Calculated properties

Compound, Space group, Method, Result
Ca2MgPt3Ge4, P-4m2, r²SCAN, nearest neighbours (Pt–Ge) 2.46 Å; nearest neighbours (Mg–Ge) 2.63 Å; nearest neighbours (Ca–Ge) 3.22 Å
YAuIn5, "P4/mmm, #123", r²SCAN, nearest neighbours (Au–In) 2.85 Å; nearest neighbours (In–In) 3.15 Å; nearest neighbours (Y–In) 3.24 Å
TlNb(AsO4)2, P-3m1, r²SCAN, nearest neighbours (As–O) 1.62 Å; nearest neighbours (Nb–O) 1.96 Å; nearest neighbours (Tl–O) 3.18 Å
Ag4BiSb, F-43m, r²SCAN, nearest neighbours (Ag–Ag) 2.82 Å; nearest neighbours (Ag–Bi) 3.31 Å; nearest neighbours (Ag–Sb) 3.31 Å
Fr2LiAsO4, "Cmc21, #36", r²SCAN, nearest neighbours (As–O) 1.70 Å; nearest neighbours (Li–O) 1.93 Å; nearest neighbours (Fr–O) 3.13 Å
TiNbVIr, "F-43m, #216", r²SCAN, nearest neighbours (Nb–V) 2.69 Å; nearest neighbours (Ti–Ir) 2.69 Å; nearest neighbours (Ti–Nb) 2.69 Å
Ca3Pt2Au, "Cmmm, #65", r²SCAN, nearest neighbours (Ca–Pt) 3.00 Å; nearest neighbours (Ca–Au) 3.05 Å
Y2CuInSe4, "Cmcm, #63", r2SCAN+rVV10, nearest neighbours (Cu–Se) 2.44 Å; nearest neighbours (Y–Se) 2.82 Å; nearest neighbours (In–Se) 3.14 Å
Ta5Cu, "Cmmm, #65", r²SCAN, nearest neighbours (Ta–Cu) 2.76 Å; nearest neighbours (Ta–Ta) 2.76 Å
K3Sr(PO4)2, "C2/m, #12", r²SCAN, nearest neighbours (P–O) 1.54 Å; nearest neighbours (Sr–O) 2.43 Å; nearest neighbours (K–O) 2.58 Å
Y3NiZn3Ge2, "P-62m, #189", r²SCAN, nearest neighbours (Ni–Zn) 2.62 Å; nearest neighbours (Zn–Ge) 2.71 Å; nearest neighbours (Y–Ni) 2.75 Å
RhPt2Cu, "I4/mmm, #139", r²SCAN, nearest neighbours (Pt–Cu) 2.70 Å; nearest neighbours (Rh–Pt) 2.70 Å